Simulation summary

| compound | system | functional | remark | result |
|---|---|---|---|---|
| substitutional Ga on the Si site near the interface of SiO₂ on the polar faces of Al₀.₂₅Ga₀.₇₅N | Al₀.₂₅Ga₀.₇₅N(0001) metal face/a-SiO₂ interface 1, 2.3 Å into the SiO₂, at a site bonded to 4 O | HSE06 | one site in one model; includes a wider rearrangement of the stack; involves a charge at which the stack's own anions bond to each other; not converged with the cell's size; this method missed its lab check | effective correlation energy U for defect charge q = 0 -0.40 eV |
| interstitial O near the Al₂O₃/GaN(0001) interface | 0.0 Å into the GaN from interface 2, the N face, (000-1), of GaN against Al2O3, bonded to 3 Ga at charge +2, bonded to 3 Al at charge -2 | HISS | one site in one model; includes a wider rearrangement of the stack; the defect moves or rebonds away from this site; its depth differs with its charge; the same calculation in HSE06 missed its lab check | effective correlation energy U for defect charge q = +1 -0.73 eV |
| In_Hf near the a-HfO₂/a-InGaZnO₄ interface | 2.1 Å from interface 1 in a-HfO₂, coordinated by 7 O | HISS | one site in one model; involves a charge at which the stack's own anions bond to each other; the same calculation in HSE06 missed its lab check | effective correlation energy U for defect charge q = 0 -0.81 eV |
| interstitial O in amorphous In-Zn-O with an In/Zn atomic ratio of 2/1 | site hosting a peroxide (O₂²⁻) unit at defect charge 0, one O lying 2.11 and 2.23 Å from two In atoms, the other 1.97 Å from Zn and 2.20 Å from In | HSE06 (relaxed in HSE06) | a learned potential made the glass; not checked against measurements, and a related check on crystals missed; one site in one model; includes a lasting rearrangement of the glass | effective U of the defect -0.52 eV |
| a Ga vacancy near the interface of pseudomorphic Al0.25Ga0.75N on GaN(0001) | 3.5 Å into the Al0.25Ga0.75N from interface 2, the N face, (000-1), of GaN against Al0.25Ga0.75N, at a site bonded to 4 N | HISS | one site in one model; the same calculation in HSE06 missed its lab check | effective correlation energy U for defect charge q = -1 0.51 eV; effective correlation energy U for defect charge q = -2 0.46 eV |
| Si vacancy near the interface of a ZrO₂/SiO₂ stack on Si(001) | interface 1: upper (001) face of Si next to SiO₂, distance into Si: 7.2 Å, site coordination: 4 Si | HSE06 | one site in one model; a nearby site is lower; a lower state of another sort isn't counted; the defect moves or rebonds away from this site; this method missed its lab check | effective correlation energy U for defect charge q = 0 0.25 eV |
| one Si atom replacing C in the vicinity of the SiO₂/4H-SiC(11̄00) interface | distance to interface 2: 1.0 Å, within 4H-SiC, site coordination: 4 Si | HISS | one site in one model; its rebonding leaves an atom further out short of a bond; the same calculation in HSE06 missed its lab check | effective correlation energy U for defect charge q = +1 0.40 eV |
| interstitial O near the interface of amorphous HfO2 on amorphous In2O3 | 2.5 Å into the amorphous HfO2 from interface 1, bonded to 2 Hf + 1 O at charge +2, bonded to 3 Hf at charge -2 | r2SCAN | one site in one model; the defect moves or rebonds away from this site; the same calculation in HSE06 missed its lab check | effective correlation energy U for defect charge q = 0 0.69 eV |
| In-vacancy defect near the interface of pseudomorphically strained In₀.₅Ga₀.₅As on InP(001) | 0.8 Å into InP from interface no. 1, site having 2 As and 2 P atoms as bonding partners | HSE06 | one site in one model; the defect moves or rebonds away from this site; not converged with the cell's size; this method missed its lab check | effective correlation energy U for defect charge q = +2 -0.56 eV; effective correlation energy U for defect charge q = +1 1.16 eV |
| Fe_Ga near the a-Al₂O₃/a-InGaZnO₄ interface | 0.4 Å from interface 2 in a-InGaZnO₄, coordinated by 5 O | HISS | one site in one model | effective correlation energy U for defect charge q = 0 1.94 eV |
| oxygen vacancy near the SiO₂/Ge(001) interface | 5.3 Å from interface 2 in a-SiO₂, coordinated by 2 Si | TASK | one site in one model; the same calculation in HSE06 missed its lab check | effective correlation energy U for defect charge q = +1 -2.04 eV |
| oxygen interstitial near the heterointerface of an amorphous Al₂O₃ film on amorphous InGa₃Zn₂O₈ | depth 5.8 Å in amorphous InGa₃Zn₂O₈ measured from interface 1, 1 O bonds in the +2 charge state, 1 Ga + 2 In + 1 Zn bonds in the -2 charge state | HSE06 | one site in one model; the defect moves or rebonds away from this site; this method missed its lab check | effective correlation energy U for defect charge q = +1 0.20 eV |
| vacant O site near the interface of (001)-oriented monoclinic ZrO₂ on amorphous SiO₂ | 6.2 Å from interface 2 in a-SiO₂, coordinated by 2 Si | TASK | one site in one model; includes a wider rearrangement of the stack; not converged with the cell's size; the same calculation in HSE06 missed its lab check | effective correlation energy U for defect charge q = +1 -0.56 eV |
| a-In-Ga-Zn-O (In:Ga:Zn = 10:1:1) containing an O_i defect | where at net charge 0 the defect is a peroxide dumbbell, its two O ends bound to In at 2.17/2.21 Å and 2.16/2.24 Å respectively | DD-PBE0 | a learned potential made the glass; not checked against measurements, and a related check on crystals missed; a single hole may be bound too weakly; one site in one model; includes a lasting rearrangement of the glass | effective U of the defect -1.15 eV |
| Ge monovacancy in the vicinity of the Si₀.₇₅Ge₀.₂₅(001)/SiO₂ interface with Si₀.₇₅Ge₀.₂₅ epitaxially strained to Si | 4.7 Å into Si₀.₇₅Ge₀.₂₅ from interface no. 2, site having 1 Ge and 3 Si atoms as bonding partners | r2SCAN | one site in one model; a nearby site is lower; a lower state of another sort isn't counted; the same calculation in HSE06 missed its lab check | effective correlation energy U for defect charge q = +1 0.33 eV |
| an O vacancy near the interface of orthorhombic Hf0.5Zr0.5O2(100) on amorphous Al2O3 | 4.6 Å into the orthorhombic Hf0.5Zr0.5O2 from interface 2, at a site bonded to 1 Hf + 2 Zr | r2SCAN | one site in one model; the same calculation in HSE06 missed its lab check | effective correlation energy U for defect charge q = +1 0.56 eV; effective correlation energy U for defect charge q = 0 1.00 eV; effective correlation energy U for defect charge q = -1 -0.07 eV |
| an N vacancy near the interface of Si3N4 on the polar faces of Al0.25Ga0.75N | 5.0 Å into the amorphous Si3N4 from interface 1, the metal face, (0001), of Al0.25Ga0.75N against Si3N4, at a site bonded to 3 Si | r2SCAN | one site in one model; includes a wider rearrangement of the stack; the carrier is trapped on other atoms nearby; the same calculation in HSE06 missed its lab check | effective correlation energy U for defect charge q = +1 1.72 eV |
| oxygen interstitial (O_i) in amorphous In₂O₃ | at a site where it relaxes in charge state 0 to a peroxide ion, with O–In bonds of 2.17, 2.46 and 2.46 Å on one O and 2.12 and 2.22 Å on the other | HISS | a learned potential made the glass; not checked against measurements, and a related check on crystals missed; a single hole may be bound too weakly; one site in one model; may include the glass's own relaxation; includes a lasting rearrangement of the glass | effective U of the defect -0.54 eV |
| Mg_Hf near the a-HfO₂/a-InGaZn₄O₇ interface | 0.7 Å from interface 1 in a-HfO₂, coordinated by 5 O | HSE06 | one site in one model; involves a charge at which the stack's own anions bond to each other; not converged with the cell's size; this method missed its lab check | effective correlation energy U for defect charge q = +1 -0.53 eV; effective correlation energy U for defect charge q = -1 -0.37 eV |
| N_O near the a-HfO₂/a-In₃GaZn₂O₈ interface | 6.4 Å deep in the a-In₃GaZn₂O₈ layer measured from interface 1, bonded to 1 Ga, 2 In and 1 Zn | r2SCAN | one site in one model; includes a wider rearrangement of the stack; the same calculation in HSE06 missed its lab check | effective correlation energy U for defect charge q = +2 1.10 eV; effective correlation energy U for defect charge q = +1 -1.09 eV; effective correlation energy U for defect charge q = 0 0.57 eV |
| near-interface Si vacancy at SiO₂ on Si(001) (model 3) | depth 7.6 Å in Si (interface 1), site coordinated by 4 Si | TASK | one site in one model; the same calculation in HSE06 missed its lab check | effective correlation energy U for defect charge q = +1 0.43 eV; effective correlation energy U for defect charge q = 0 0.52 eV; effective correlation energy U for defect charge q = -1 0.24 eV |
| N_O near the a-Al₂O₃/a-InGaZn₄O₇ interface | 1.0 Å deep in the a-InGaZn₄O₇ layer measured from interface 1, bonded to 1 Al, 2 Ga and 1 Zn | r2SCAN | one site in one model; a nearby site is lower; a lower state of another sort isn't counted; includes a wider rearrangement of the stack; not converged with the cell's size; an unsure charge correction; the same calculation in HSE06 missed its lab check | effective correlation energy U for defect charge q = +4 -0.91 eV |
| Ga vacancy near the SiO₂ interface on both polar faces of GaN | in GaN, 5.9 Å from interface 1 (GaN (0001), Ga face, against SiO₂), 4 N neighbours | TASK | one site in one model; the defect moves or rebonds away from this site; not converged with the cell's size; an unsure charge correction; the same calculation in HSE06 missed its lab check | effective correlation energy U for defect charge q = +3 0.98 eV |
| N dopant at the O site of amorphous In-Ga-O with cation ratio In:Ga = 1:5 | O site, first coordination shell in the undefected structure: 2 Ga (1.86, 1.89 Å) + 1 In (2.08 Å) | HSE06 | a learned potential made the glass; not checked against measurements, and a related check on crystals missed; a single hole may be bound too weakly; one site in one model; includes a lasting rearrangement of the glass | effective U of the defect 1.13 eV |